Calculated properties

Crystal; Symmetry; Case; Functional; Vacuum work function [eV]
Ba2PtPdGa6; R-3m; (11-20) surface, 13.1 Å film; r2SCAN+SOC; 3.65
tetragonal NiAgCu2; I4/mmm, #139; (100) surface plane, t_film = 7.5 Å; DFT-LDA; 4.93